DFT-r2SCAN run on tetragonal strontium tin oxide finished: E_f = -2.51 eV per atom
DFT-PBEsol run on Au4Ga2Sn4BiSb [No. 111] finished: E_f = -0.11 eV per atom
DFT-PBE run on MoW2Sn6 [No. 21] finished: E_f = 0.41 eV per atom
r2SCAN+rVV10 run on BiSb3SeTe5 [No. 8], 2D form, thickness 1 layer (remark: doubtful: it includes the strain energy of another functional's geometry) finished: E_f = -0.14 eV per atom